## fluorinated monoclinic HfO2(001), with 7.6 bridging F per nm², F atom (bonded to Si, and to Hf of the surface; one of 2 alike) of intact adsorbed SiF4, coverage 0.95 per nm²
r2SCAN on r2SCAN+rVV10 geometries results
remark: one of several forms of this termination; the surface is metastable, as it has a lower form; at best metastable, as a reacted form is lower
atoms-in-molecules (AIM) charge on F in the ground state: -0.80 e
final-state partial charge on F from Bader analysis, including the charge of the core hole: -0.02 e
Bader electron gain ΔN of the adsorbate in response to core ionization (overestimates the transferred charge): 0.17
full span of initial-state F 1s XPS shifts within the set of like atoms (highest − lowest): 0.22 eV